- C on Si's site near the interface of SiO2 on the polar faces of 4H-SiC, 4.9 Å into the amorphous SiO2 from interface 1, the Si face, (0001), of 4H-SiC against SiO2, at a site bonded to 4 O: DFT-r2SCAN (remark: one site in one model; shallow levels aren't counted) stable charge state across the 4H-SiC band gap 0.00 e